According to r²SCAN, Ca2O5I [C2] has a computed band-gap energy of 0.00 eV.
At the HISS level, NNb₃ [P6̄m2] (same cell size and shape as Re₃N) shows a computed band-gap energy of 0.00 eV.
According to HSE06, In₄P₃Sb [I4̄2m] has a computed band-gap energy of 0.89 eV.
According to HSE06, CsN₄RbV₂ [F4̄3m] (uniaxial [110] strain of -2%) has a computed band-gap energy of 1.27 eV.
At the PBEsol level, Mg6SSe2Te3 [Pm] shows a computed band-gap energy of 1.86 eV.
At the PBEsol level, HfMoTiZn [F4̄3m] shows a computed band-gap energy of 0.00 eV.
At the HSE06 level, Al₃InP₂Sb₂ [Cmm2] shows a computed band-gap energy of 1.12 eV.
At the DD-r2SCANH level, Li₃Se₂TaTe₂ [Cmm2] (+1.5% strain along [010], no Poisson relaxation) shows a computed band-gap energy of 3.82 eV.